First-principles data

When Zr5Mn4Ru (No. 123) (on the lattice of Nb5Mn4Ru) is calculated with mBEEF (remark: doubtful), the electronic density of states near the Fermi level (within about 0.2 eV) is 0.736 states/eV per atom and the spin polarization P close to the Fermi level is -42.79 %.
When PbSiAs2 (No. 122) is calculated with MS1, the electronic density of states near the Fermi level (within about 0.2 eV) is 0.023 states/eV per atom.
When B2 VRu (No. 221) (at 16 GPa) is calculated with vdW-DF-cx, the electronic density of states near the Fermi level (within about 0.2 eV) is 1.497 states/eV per atom and the Fermi velocity averaged over the Fermi surface is 3.305 10⁵ m/s.
We ran DFT-PBEsol on TaNbN2 (No. 8) (at 12 GPa) and found that its electronic density of states near the Fermi level (within about 0.2 eV) is 0.254 states/eV per atom.
When Ti3CrAl2C2 (No. 156) is calculated with rSCAN (remark: doubtful: the average over energy may be far from the value at the Fermi level itself, and can even change the other way), the electronic density of states near the Fermi level (within about 0.2 eV) is 0.425 states/eV per atom.
When Zr4BN3 (No. 221) is calculated with OFR2, the electronic density of states near the Fermi level (within about 0.2 eV) is 0.315 states/eV per atom.
We ran DFT-HSE06 on Y2Hg2In (No. 127) and found that its electronic density of states near the Fermi level (within about 0.2 eV) is 0.460 states/eV per atom.
When Hf4MnRh3 (No. 123) (+2.4% uniaxial strain along [110], other dimensions held) is calculated with DFT-r2SCAN, the electronic density of states near the Fermi level (within about 0.2 eV) is 0.551 states/eV per atom and the uniaxial stress (tension positive) is 6.093 GPa.
We ran LDA (VWN) on MoCo2Cu (No. 139) and found that its electronic density of states near the Fermi level (within about 0.2 eV) is 0.634 states/eV per atom and its Fermi velocity averaged over the Fermi surface is 3.531 10⁵ m/s.
When Cu5Fe (No. 65) is calculated with PBEsol+SOC, the electronic density of states near the Fermi level (within about 0.2 eV) is 0.800 states/eV per atom, the maximum atom-resolved spin moment is 2.680 μB and the highest atom-resolved orbital moment mL in absolute value is 0.087 μB.
When Ir3Pt2Al5 (P4/mmm) is calculated with DFT (LDA), the electronic density of states near the Fermi level (within about 0.2 eV) is 0.242 states/eV per atom.
We ran DFT (LDA) on Hf2Co6C (No. 225) and found that its electronic density of states near the Fermi level (within about 0.2 eV) is 0.795 states/eV per atom, its spin polarization P close to the Fermi level is -6.49 % and its maximum atom-resolved spin moment is 0.244 μB.
When SnPt2SSe5 (No. 156) (+3% biaxial strain in the (0001) plane) is calculated with rev-vdW-DF2, the electronic density of states near the Fermi level (within about 0.2 eV) is 0.216 states/eV per atom, the E(ε) − E(0) is 16.58 meV/atom and the average of the two in-plane principal stresses (tension taken as positive) is 3.987 GPa.
When GeCSn6 (Cmm2) is calculated with AM05 (remark: doubtful), the electronic density of states near the Fermi level (within about 0.2 eV) is 0.253 states/eV per atom.
We ran DFT (LDA) on Zr4MoN4 (No. 87) and found that its electronic density of states near the Fermi level (within about 0.2 eV) is 0.243 states/eV per atom.
We ran DFT-HSE06 on Y2CoCu (No. 123) (remark: not the ground state) and found that its electronic density of states near the Fermi level (within about 0.2 eV) is 0.514 states/eV per atom, its spin polarization P close to the Fermi level is 6.68 % and its maximum atom-resolved spin moment is 1.787 μB.